| Formula | Symmetry | System | Functional | Remark | Formation enthalpy [eV/atom] | lab value |
|---|---|---|---|---|---|---|
| Bi<sub>3</sub>SbTe<sub>6</sub> | Cm, monoclinic | nanosheet, 1 monolayer | PBE+D3(BJ) | - | -0.11 | - |
| vacancy-ordered double perovskite PtCs<sub>2</sub>Br<sub>6</sub> | - | - | DFT-PBE | - | -1.16 | - |
| ZrTiN2Cl2 | P2/m | sheet, 1 layer | PBE+D3(BJ) | - | -1.73 | - |
| InBNAs | R3m | - | PET-MAD-S 1.6 (machine-learned potential) | - | -0.19 | - |
| Al<sub>2</sub>NiCo | P2/m, monoclinic | - | DFT-PBE | - | -0.33 | - |
| Pt<sub>2</sub>PdMgN<sub>3</sub>F<sub>3</sub> | Pm, monoclinic | - | DFT (r2SCAN) | doubtful: it includes the strain energy of another functional's geometry | -0.61 | - |
| Pb<sub>3</sub>SnGe<sub>4</sub>Si<sub>4</sub> | P1, triclinic | - | DFT-PBEsol | - | 0.20 | - |
| NiCoSi<sub>4</sub> | P4/mmm, tetragonal | - | DFT-PBEsol | - | -0.56 | - |
| Al<sub>9</sub>Sr<sub>2</sub>Ba<sub>3</sub> | R3m, rhombohedral | - | PBE+D3 | doubtful: it includes the strain energy of another functional's geometry | -0.26 | - |
| CdSiN<sub>2</sub> | R3m, rhombohedral | - | MACE-MPA-0 (machine-learned potential) | - | -0.17 | - |
| moganite (SiO2) | C2/c | - | DFT-PBEsol | - | -2.88 | SiO2 (α-quartz, P3121): formation enthalpy -217.5 kcal/mol (rotating-bomb calorimetry) |
| WZn<sub>3</sub>N<sub>4</sub> | Pmn2<sub>1</sub>, orthorhombic | - | DFT-PBE | doubtful: it includes the strain energy of another functional's geometry | -0.23 | - |